crystal  symmetry  theory  result
Ba3Ag2In  P4/mmm  r2SCAN  first-neighbor distance r(Ba–Ag) 3.54 Å; first-neighbor distance r(Ba–In) 3.64 Å
Tl2Ta2O7  Fd-3m  r2SCAN  first-neighbor distance r(Ta–O) 1.99 Å; first-neighbor distance r(Tl–O) 2.30 Å